First-principles data

NiAgSn$_{2}$ in P2$_{1}$/m, -4.5% uniaxial strain along [010] by PBEsol => cell volume per atom 18.7 Å^3/atom
MgTa$_{2}$Pt$_{4}$Zn in R$\bar{3}$m by MS-PBEl => computed bandgap energy 0.00 eV
BiSbTe3 in C2/m by PET-OMAD-S (machine-learned potential) => cell volume per atom 32.1 Å^3/atom
CdNi$_{2}$ in Pnma by PBEsol => DOS within ~0.4 eV of E$_{F}$ 1.308 states/eV per atom, degree of spin polarisation around E$_{F}$ -11.58 %, VRH shear modulus G 56.93 GPa, VRH Young's modulus 152.5 GPa, highest Gamma-point phonon wavenumber of the calculated cell 248.4 cm-1, maximum local spin moment 0.102 μB
Zr3Te2 in I4/mmm, +3% biaxial strain in the (001) plane by PBEsol => DOS within ~0.2 eV of E$_{F}$ 0.592 states/eV per atom
MoZrCSi in R3m, at 3 GPa by LAK => computed bandgap energy 0.00 eV
Rb4ZrTiP4 in I222 by PBEsol => electron effective mass 1.34 m_e
Rb2TeBr2Cl2I2 in C2/m, -3% uniaxial strain along [010] by HSE06 => computed direct band gap 2.803 eV, orientationally averaged effective hole mass (harmonic average) 1.339 m_e, strain energy E$_{s}$ 1.024 meV/atom, σ$_{uniaxial}$ (tensile > 0) -0.253 GPa